Calculated properties

We ran HSE06 with spin-orbit coupling on CdSn2As2 (R-3m, no. 166) and found that its SOC-induced band gap narrowing (HSE06) is 0.00 eV.